[HSEsol] WPt2Ni2 intermetallic [C2/m], neutral tungsten vacancy defect (Vac_W), supercell of 30 atoms: mean density of states in a window of roughly ±0.4 eV centred on E_F = 0.635 states/eV per atom